Computed values

Co4 La8 Sr1 in I4/m by DFT-r2SCAN => plasma energy ħω_p 2.21 eV, vF,rms 2.57 ×10⁵ m/s, ρλ 28.4 ×10⁻¹⁶ Ω m², lowest Drude plasma frequency 1.88 eV, maximum plasma energy ħω_p 2.76 eV, ρλ along the most favorable axis 18.6 ×10⁻¹⁶ Ω m²
Ag5 Mg7 Sr1 in Imm2 by DFT-r2SCAN => plasma energy ħω_p 5.12 eV, vF,rms 6.89 ×10⁵ m/s, ρλ 14.3 ×10⁻¹⁶ Ω m², lowest Drude plasma frequency 4.94 eV, maximum plasma energy ħω_p 5.32 eV, ρλ along the most favorable axis 13.6 ×10⁻¹⁶ Ω m²
Ca1 In5 Rh6 in Cmmm by DFT-r2SCAN => plasma energy ħω_p 3.93 eV, vF,rms 6.95 ×10⁵ m/s, ρλ 24.2 ×10⁻¹⁶ Ω m², lowest Drude plasma frequency 3.54 eV, maximum plasma energy ħω_p 4.24 eV, ρλ along the most favorable axis 20.5 ×10⁻¹⁶ Ω m²
Cr1 Ru3 Ta6 in P21/m by DFT-r2SCAN => plasma energy ħω_p 3.21 eV, vF,rms 4.42 ×10⁵ m/s, ρλ 23.1 ×10⁻¹⁶ Ω m², lowest Drude plasma frequency 3.00 eV, maximum plasma energy ħω_p 3.38 eV, ρλ along the most favorable axis 21.1 ×10⁻¹⁶ Ω m²